First-principles data

Crystal  Symmetry  Case  Functional  Remark  Result
free-standing h-BN monolayer with one N2 molecule on it and a four-atom pore (one N and its three neighbours removed) whose 6 edge atoms are replaced by O  -  at its physisorption site  r2SCAN+rVV10  -  center-of-mass height h_COM measured from the sheet midplane 2.42 angstrom; in-plane distance from the molecule's centre of mass to the defect centre 0.10 angstrom; acute angle between the molecule's axis and the sheet's normal 87 degrees; net molecular charge (Bader) 0.00 e; shortest N(molecule)–B(sheet) distance 3.34 angstrom; shortest N(molecule)–O(sheet) distance 3.18 angstrom
amorphous InGaZnO4 (cooled at 3 K/ps)  -  In atom (with a share of the trapped electrons; neighbours O at 2.10, 2.21, 2.22 and 2.24 Å; nearest metal In at 2.80 Å; 4.08 Å from the defect) at interstitial H (charge -1; as a hydroxyl; nearest metals Ga at 2.4 Å, Ga at 2.5 Å, Zn at 2.5 Å, Ga at 2.6 Å and In at 2.7 Å)  HSE06 ΔSCF on r2SCAN geometries  not checked against measurements; a learned potential made the glass; metals trap two of the electrons, and in HSE06 such forms are almost never as stable as charge +1; includes a lasting rearrangement of the glass; without the cell's charged background, about 0.2 eV higher per unit of positive charge  In 3d binding energy relative to the average for indium in the defect-free film -0.15 eV
reaction Ru(MeCp)2(g) + 17 CH3CH2OH(g) → Ru(s) + 17 CH3CHO(g) + 12 CH4(g)  -  -  ωB97M(2) with measured sublimation enthalpies  the same calculation in ωB97M-V missed its lab check  ΔH(298 K) of reaction 1.64 eV
α-quartz SiO2  P3221  interstitial Na, charge 0, spin 1/2, about C1 symmetry, nucleus: O with 2 Si at 1.60 to 1.61 Å, 3.73 Å from the atom with the most spin  r2SCAN on HSE06 geometries  this charge is never the stable one; in a test radical the isotropic part was over 25% off the all-electron value  ¹⁷O A_iso -13.5 MHz; anisotropic part b of the ¹⁷O hyperfine interaction (A∥ = a_iso + 2b) -1.14 MHz
gas-phase reaction Mg(NCO)2 → Mg(NCO) + NCO  -  -  PBE0-D3(BJ)  -  Mg-N bond distance to the departing ligand in the reactant complex 1.861 angstrom; Σ(Wiberg-Mayer bond orders) to the leaving ligand 0.30; relaxed force constant of the breaking bond 291 N/m; q_Bader(LG), reactant (LG = leaving group) -0.88 e; bond snapping energy (electronic, unrelaxed fragments) 456 kJ/mol
monoclinic HfO2  P21/c  F on O's site next to interstitial H, on the O site with 3 Hf neighbours at a mean 2.08 Å, net spin 1 μB at charge +1 and 0 μB at charge 0, in a metastable form at charge +1  r²SCAN  one charge is never the lowest (negative U)  ΔQ (+1/0) 3.79 amu^½ Å; maximum atomic displacement between charge states +1 and 0 0.86 angstrom
elementary step CHNH* + * → CNH* + H* on tetragonal WSi2(112) with Si termination  -  -  optB88-vdW//rev-vdW-DF2  not checked against measurements; the surface itself rearranges  energy of reaction with all species adsorbed separately -0.03 eV
dimer-reconstructed Si(100)-(2×1) surface with each dimer atom capped by one H  -  etch step (*Ge)2(*SiH)SiH + HCl(g) → (*Ge)(*SiH)SiHCl + *GeH (HCl breaking the Si-Ge back bond; Ge in place of two of the site's Si neighbours), periodic surface cell, 1.18 nm² in area  rev-vdW-DF2//r2SCAN+rVV10  not checked against measurements  reactant adsorption energy before reaction (negative means binding) -0.17 eV; E(product) − E(separated reactants) -0.09 eV